* Pt4 S1 Se4 Te3 (Pm), free-standing 2D crystal, 1L: HSE06+D3(BJ) (remark: doubtful) EA 4.23 eV
* TlHfS2F (P21/m), (010) surface, 7.3 Å film: DFT (r2SCAN) EA 3.44 eV
* Sr3Bi2 (P-3m1), (11-20) surface, 5.6 Å film: hybrid DFT (HSE06) EA 2.71 eV
* (010)-oriented Ba2 S3 Sr1 surface (Immm), 9.3 Å thick film: HSEsol+SOC EA 1.82 eV
* Te2 W1 (P6̄m2), free-standing 2D crystal, 2-layer slab: DFT (r2SCAN) EA 3.67 eV
* In1 Se3 Sn1 (P3̄1m), free-standing 2D crystal, 2-layer slab: mBEEF EA 5.04 eV
* SnAu2F8 (P-1), sheet, 1 layer: vdW-DF-cx EA 7.29 eV
* (100)-oriented Cu2 O1 surface (Cmcm), 11.0 Å thick film: HSE12s EA 3.82 eV; vs lab value: Cu2 O1 (cuprite, Pn-3m): electron affinity = 3.1 eV (300 K, approximate value)
* (110)-oriented Au1 Ba2 P1 surface (Fm3̄m), 16.5 Å thick film: hybrid DFT (HSE06) EA 2.23 eV
* CdI2 (R-3m), sheet, 4 layers: DFT (LDA) EA 4.03 eV
* GeHfO3 (R3m), (11-20) surface, 11.5 Å film: rev-vdW-DF2 EA 2.94 eV
* (010)-oriented Ca2 Sr1 Te3 surface (Immm), 9.6 Å thick film: DFT (PBEsol) EA 2.89 eV